Calculated properties

When V_Pd^{0} in Y2Pd2Ga3 in C2/m (28-atom host supercell, chemical potentials taken from the elemental phases) is calculated with rSCAN (remark: doubtful: it includes the strain energy of another functional's geometry), the energy of formation is 2.06 eV. We ran DFT-PBEsol on V_N^{0} (site 5 of 5) in Nb5WCN5 in Cm (36-atom host supercell, chemical potentials taken from the elemental phases) and found that its energy of formation is 2.82 eV. When V_Te^{0} in Ag2ZnSiTe4 in I-42m (32-atom host supercell, chemical potentials taken from the elemental phases) is calculated with DFT-PBEsol, the energy of formation is 1.92 eV. When Sb_In^{0} in InSb2O4Br in P4/mmm (32-atom host supercell, chemical potentials taken from the elemental phases) is calculated with PBEsol+D3(BJ) (remark: doubtful: it includes the strain energy of another functional's geometry), the energy of formation is 1.69 eV. When V_Si^{0} (site 4 of 6) in GeSi3 in P3m1 (in the germanium-rich limit, using a cell of 32 atoms) is calculated with AM05 (remark: doubtful: it includes the strain energy of another functional's geometry), the energy of formation is 3.22 eV. We ran TM on a neutral Al interstitial in LaAg2Al3 in P6/mmm (36-atom cell, from the pure elements) (remark: doubtful: it includes the strain energy of another functional's geometry) and found that its energy of formation is 1.68 eV. When V_O^{0} (4-fold site) in CaFeGaO4 in Cmcm (28-atom host supercell, chemical potentials taken from the elemental phases) is calculated with N12 (remark: doubtful: it includes the strain energy of another functional's geometry), the energy of formation is 3.90 eV. We ran DFT (r2SCAN) on V_As^{0} (site 1 of 2) in Sc2As in P-62m (in the scandium-rich limit, using a cell of 27 atoms) and found that its energy of formation is 1.14 eV. When V_Au^{0} (site 4 of 5) in CrAu12In3 in P4/mmm (32-atom host supercell, chemical potentials taken from the elemental phases) is calculated with SevenNet-0 (machine-learned potential), the energy of formation is 0.29 eV. We ran rVV10 on O_i^{0} in MgSn2O3 in Pmmn (24-atom host supercell, chemical potentials taken from the elemental phases) and found that its energy of formation is -2.34 eV. When V_Ti^{0} (7-fold site) in Ti4CuSi4 in C2/m (27-atom host supercell, chemical potentials taken from the elemental phases) is calculated with hybrid DFT (HSE06) (remark: doubtful: it includes the strain energy of another functional's geometry), the energy of formation is 3.86 eV. We ran DFT-PBEsol on Zr_i^{0} in Zr5Sn3N in P63/mcm (36-atom host supercell, chemical potentials taken from the elemental phases) and found that its energy of formation is 5.16 eV. When a neutral H interstitial in VW2B2 in P4/mbm (30-atom cell, from the pure elements) is calculated with hybrid DFT (HSE06) (remark: doubtful: it includes the strain energy of another functional's geometry), the energy of formation is 0.97 eV. When O_i^{0} in ScHf6N8 in Fm-3m (30-atom host supercell, chemical potentials taken from the elemental phases) is calculated with DFT-PBEsol, the energy of formation is 0.74 eV. We ran r2SCAN+rVV10 on a neutral Zr vacancy (next to 8 Fe and 6 Zr) in Zr3Fe2Rh in P4/mmm (24-atom cell, from the pure elements) and found that its energy of formation is 3.95 eV. We ran r2SCAN+rVV10 on a neutral Ge vacancy in AgRhGeS4 in Imma (28-atom cell, from the pure elements) and found that its energy of formation is 4.36 eV. We ran PET-OMat-S (machine-learned potential) on V_Ni^{0} (next to 2 In, 6 Ni, 2 Sb and 1 Sn) in Ni6In2SnSb in Pmm2 (30-atom host supercell, chemical potentials taken from the elemental phases) and found that its energy of formation is -0.27 eV. When V_Ca^{0} (13-fold site) in Ca6ZnAl in C2/m (32-atom host supercell, chemical potentials taken from the elemental phases) is calculated with DFT-PBEsol, the energy of formation is 1.83 eV. When V_Se^{0} in lithium aluminum selenide (LiAlSe2) in I-42d (32-atom host supercell, chemical potentials taken from the elemental phases) is calculated with DFT (r2SCAN), the energy of formation is 3.65 eV. We ran WC on a neutral Se vacancy in Cd4SSeTe2 in P-4m2 (32-atom cell, from the pure elements) (remark: doubtful: it includes the strain energy of another functional's geometry) and found that its energy of formation is 2.78 eV. We ran DFT (r2SCAN) on Pd_Al^{0} in Ta2PdAl3 in P63/mmc (36-atom host supercell, chemical potentials taken from the elemental phases) and found that its energy of formation is 0.57 eV. We ran hybrid DFT (HSE06) on V_Sn^{0} (4-fold site) in La2Ir4Sn3Sb in P-4m2 (30-atom host supercell, chemical potentials taken from the elemental phases) (remark: doubtful: it includes the strain energy of another functional's geometry) and found that its energy of formation is 2.51 eV. When W_V^{0} in V6WGe in Pm-3 (32-atom host supercell, chemical potentials taken from the elemental phases) is calculated with SevenNet-l3i5 (machine-learned potential), the energy of formation is 0.04 eV. When B_i^{0} in CoNiInSb in Pmma (32-atom host supercell, chemical potentials taken from the elemental phases) is calculated with hybrid DFT (HSE06) (remark: doubtful: it includes the strain energy of another functional's geometry), the energy of formation is 1.92 eV.